Computed values

trigonal ordered Mg0.25Zn0.75S (P3m1) was studied in GGA-PBEsol, where its static dielectric constant equals 8.4.
cubic Ni2InGe (Fm-3m) was studied in RPBE, where its electronic density of states near the Fermi level (within about 0.2 eV) equals 0.427 states/eV per atom and its average electron speed at the Fermi level equals 5.615 10⁵ m/s.
trigonal MnFe2 (P-3m1) (under biaxial strain of -2% in the (0001) plane) was studied in GGA-PBEsol, where its calculated band gap Eg equals 0.00 eV.
HfZr2N3 (I4/mmm) (+2% biaxial strain in the (100) plane) was studied in optB86b-vdW, where its mean atomic volume equals 12.2 A^3/atom.
hexagonal In2GaAlSe6 (P-6m2) was studied in PBEsol+D3 (remark: doubtful), where its polycrystalline shear modulus in the Voigt-Reuss-Hill approximation equals 19.63 GPa, its Young's modulus E in the Hill approximation equals 53.67 GPa, its elastic stiffness coefficient c11 equals 88.95 GPa, its elastic stiffness coefficient c12 equals 73.46 GPa, its elastic stiffness coefficient c13 equals 37.55 GPa and its elastic stiffness coefficient c33 equals 132.1 GPa.
Y2ScInN4 (P2/m) (-2.4% biaxial strain in the (001) plane) was studied in r²SCAN, where its electron effective mass m* equals 0.30 m0.
cubic AgCuPdIn (F-43m) was studied in r²SCAN+rVV10, where its minimum optical phonon frequency ω_min at the Γ point (imaginary modes negative) equals 121.0 cm⁻¹.
rhombohedral BiFe2AlO6 (R3) (under biaxial strain of -3% in the (0001) plane) was studied in MACE-MPA-0 (machine-learned potential), where its energy relative to the unstrained structure equals 16.40 meV per atom and its mean biaxial stress (tension positive) equals -5.744 GPa.
L10 NiCu (P4/mmm) was studied in GGA-PBE (remark: doubtful), where its electronic density of states near the Fermi level (within about 0.2 eV) equals 1.199 states/eV per atom.
orthorhombic Pd5Al3 (Pbam) (under biaxial strain of -3% in the (010) plane) was studied in GGA-PBEsol, where its longest Pd bond length in the first coordination shell equals 3.061 Å and its εzz (z normal to the (010) plane) equals 3.053 %.
Within r²SCAN+D3(BJ), SrCa2F6 (I4/mmm) (+1% biaxial strain in the (001) plane) (remark: without LO-TO splitting) is found to have a highest phonon wavenumber at q = 0 (without LO–TO splitting) of 410 cm⁻¹.
Within GGA-PBE, Fe8Co5Ni3 (P2/m) (+1.6% biaxial strain in the (001) plane) is found to have a mean atomic volume of 11.7 A^3/atom.
tetragonal KLaSn2O6 (P4/mmm) (under biaxial strain of +1.6% in the (001) plane) was studied in vdW-DF-cx, where its calculated band gap Eg equals 1.25 eV.
rhombohedral Sn4C3Ge (R3m) (under biaxial strain of +2.4% in the (0001) plane) was studied in rev-vdW-DF2, where its lattice parameter a equals 3.811 Å, its c equals 37.49 Å, its D_calc equals 6.166 g/cc, its average distance from each atom to its closest neighbor equals 2.260 Å, its shortest Sn–neighbor distance in the first coordination shell equals 2.205 Å and its longest Sn bond length in the first coordination shell equals 2.296 Å.
Within GGA-PBE, YAl3N4 (Cmmm) (+1.5% biaxial strain in the (001) plane) is found to have a longest Al bond length in the first coordination shell of 2.188 Å and an εzz (z normal to the (001) plane) of -0.659 %.
Within mBJ, cubic YGe2TaO6 (Fm-3m) is found to have an electron effective mass m* of 0.36 m0.